Q: What does r2SCAN-L give for Al21Si2P10As9 (space group P3, trigonal) (far pair) (remark: doubtful: it includes the strain energy of another functional's geometry)?
A: The interaction energy of the pair (negative for attraction) is -0.066 eV.

Q: What does GGA-PBEsol give for Sc3Hf9Al22Ga2 (space group P1, triclinic) (close pair) (remark: doubtful: the reference from which the result counts may be unsound)?
A: The interaction energy of the pair (negative for attraction) is -0.021 eV.

Task: estimate the MACE-MPA-0 (machine-learned potential) result for Cd3Hg2ZnSbSe5 (space group Cm) (far pair).
Answer: interaction energy of the pair (negative for attraction) 0.017 eV

Q: What does GGA-PBEsol give for Y7TaIr6Au2 (space group I4/mmm, tetragonal) (middle pair) (remark: doubtful)?
A: The interaction energy of the pair (negative for attraction) is -0.016 eV.

Task: estimate the optB88-vdW result for Ir4NbSn7 (space group Fd-3m, cubic) (far pair) (remark: doubtful: it includes the strain energy of another functional's geometry).
Answer: interaction energy of the pair (negative for attraction) 0.797 eV

Q: What does r²SCAN give for Mg7ReP4N12 (space group P1, triclinic) (middle pair) (remark: doubtful: two programs disagree under PBEsol)?
A: The interaction energy of the pair (negative for attraction) is -2.546 eV.

Q: What does HSE give for Ti2Nb6GaB7 (space group Cm) (close pair) (remark: doubtful: it includes the strain energy of another functional's geometry)?
A: The interaction energy of the pair (negative for attraction) is 0.199 eV.

Q: What does CHGNet 0.3.0 (machine-learned potential) give for Ag10Au2AlSn3 (space group Pmm2, orthorhombic) (far pair)?
A: The interaction energy of the pair (negative for attraction) is 0.174 eV.

Task: estimate the GGA-PBEsol result for Pd8Te7Cl (space group Cm, monoclinic) (close pair) (remark: doubtful).
Answer: interaction energy of the pair (negative for attraction) -0.134 eV

Q: What does MS-B86bl give for AlIn8As9 (space group Cm, monoclinic) (close pair) (remark: doubtful: it includes the strain energy of another functional's geometry)?
A: The interaction energy of the pair (negative for attraction) is -0.019 eV.

Q: What does r²SCAN give for Ba3Ti3PO8 (space group Cm) (close pair) (remark: doubtful)?
A: The interaction energy of the pair (negative for attraction) is -4.133 eV.

Q: What does HSE give for SnPt7Al4 (space group Cm) (close pair) (remark: doubtful: it includes the strain energy of another functional's geometry)?
A: The interaction energy of the pair (negative for attraction) is 1.259 eV.

Task: estimate the PET-OMAD-S (machine-learned potential) result for Ti7WSn2C4P2 (space group Cm, monoclinic) (close pair).
Answer: interaction energy of the pair (negative for attraction) -0.092 eV

Task: estimate the r²SCAN result for Al2Fe25 (space group I4/mmm, tetragonal) (middle pair) (remark: doubtful: the cells may differ in a second way, such as a distortion that only some of them made, so their differences needn't come from the stated change).
Answer: interaction energy of the pair (negative for attraction) 16.76 eV

Q: What does PET-OMat-S (machine-learned potential) give for Zr2Sc16As6P9S3 (space group P1, triclinic) (far pair) (remark: doubtful: the cells may differ in a second way, such as a distortion that only some of them made, so their differences needn't come from the stated change)?
A: The interaction energy of the pair (negative for attraction) is -0.083 eV.

Q: What does r²SCAN give for Au6Ag15Zn10Ni2 (space group P1, triclinic) (far pair) (remark: doubtful)?
A: The interaction energy of the pair (negative for attraction) is 0.059 eV.